LAK on r2SCAN geometries predicts that an O atom (bonded to 1 In and 3 Zn; 4.00 Å from the defect) at an O vacancy holding one H (charge +1; as H on metal; the missing O was bonded to 1 Ga and 2 Zn; nearest metals Ga at 1.7 Å, Zn at 2.2 Å, Zn at 2.3 Å, Ga at 3.2 Å and Ga at 3.4 Å) in InGaZnO4 (amorphous) (remark: such values missed their lab check; a learned potential made the glass) has a nuclear quadrupole coupling constant C_Q of ¹⁷O of -2.46 MHz.